crystal, functional, remark, result
MoIr₃/AlGaN₂(000-1) stack, r2SCAN, -, interface energy per unit area 2.18 J m⁻²
Pm-3m LaPd3(110) on R-3m CaGa2As2(11-20), r2SCAN+rVV10, this method failed a lab check: work of separation, work of separation W_sep 2.40 J m⁻²
Ni₃S₂(01-12) on top of Bi₂Se₃(0001), r2SCAN+rVV10, -, shortest distance across the interface 2.22 Å; interface dipole (ID) -0.56 eV
V(110) on Ti5Si3(10−10) (Mn5Si3 structure), r2SCAN+rVV10, -, work of separation W_sep 5.06 J m⁻²; interfacial work of adhesion (bounded above by 2γ of the metal) 5.06 J m⁻²; θ_c 43 degrees; equilibrium interfacial distance d_0 1.87 Å
TiAl₃(001) on top of ZnP₂(001), r2SCAN+rVV10, this method failed a lab check: work of separation, work of separation W_sep 1.69 J m⁻²
monolayer MgAl₂S₄ stacked on monolayer HfNI, r2SCAN+rVV10 with HSE06 band edges, -, conduction band offset ΔE_c (positive if lower in the bottom layer) 0.912 eV
TiO₂(101) (anatase type) covered by Sn(100), r2SCAN+rVV10, this method failed a lab check: a work of adhesion's change between two substrates, work of separation W_sep 0.44 J m⁻²; interfacial work of adhesion (bounded above by 2γ of the metal) 0.44 J m⁻²; θ_c 105 degrees
Pm-3m LaPd3(100) on I41/a HfGeO4(001), r2SCAN+rVV10, -, shortest distance across the interface 2.41 Å; interface dipole (ID) -0.64 eV